crystal, method, remark, "E_ads relative to the isolated atom, incorporated or surface-restructured configuration [eV]"
single B adatom on monolayer WSe₂, r2SCAN+rVV10, "not checked against measurements; a lower site may have been missed; one such structure, met by chance", -3.508
isolated W adatom on clean wurtzite ZnO(101̄0), r2SCAN+rVV10, "this method missed its lab check on metal adatoms; a lower site may have been missed; one such structure, met by chance", -5.660